Within vdW-DF3-opt1, cubic Ba₆ZrSe₂S₆ [Fm3̄m] is found to have an alloy formation enthalpy from the Fm3̄m parent compounds Ba₆ZrS₈ and Ba₆ZrSe₈ of 16.75 meV/atom.